Simulation summary

| crystal | case | functional | remark | C 1s core-electron binding energy shift (ΔCEBE) relative to C bound to 3 H and C in an isolated AcOH molecule [eV] |
|---|---|---|---|---|
| TMS-functionalized α-cristobalite SiO<sub>2</sub>(101) with 2.4 O-TMS and 2.4 OH per nm² | C atom (in a molecule with no bond to the surface; bonded to 3 H and C) of intact adsorbed acetic acid, surface concentration Γ = 0.61 nm⁻² | PBEsol ΔSCF on r²SCAN+rVV10 geometries | not checked against measurements; one of several forms of this termination; at best metastable, as a reacted form is lower | -1.04 |